Simulation summary

When GaAg<sub>2</sub>Au<sub>2</sub> in C2/c, No. 15 is calculated with DFT (PBEsol), the electronic DOS in a window of about ±0.2 eV centered on the Fermi energy is 0.312 states/eV per atom. We ran WC on VFe3 in I4/mmm (remark: doubtful) and found that its computed bandgap energy is 0.00 eV.